Within rVV10, VPb2Cl6 (space group C2/m) is found to have a min. optical phonon freq. at Γ (imag. as negative) of 37.82 1/cm.